* Al$_4$PdSi in I4$_1$/amd, (110) surface plane, 10.5 Å slab: LDA (remark: doubtful: it includes the strain energy of another functional's geometry) surface formation energy 1.23 J m-2
* PdRuP in F$\bar{4}$3m, cobalt replacing palladium, 1/8 substitution: r2SCAN lattice parameter a 5.534 Å, mean distance between the dopant and its 4 nearest neighbours 2.270 Å, ΔV$_{atom}$/V$_{atom}$ -1.468 %
* Bi$_4$ZnRh in P4/mmm: r2SCAN+SOC (remark: doubtful) DOS near E$_F$ (about ±0.4 eV) 0.421 states/eV per atom
* Cu$_9$NiPt$_2$ in P$\bar{3}$m1, (0001) surface plane, 18.8 Å slab: r2SCAN+rVV10 WF 5.06 eV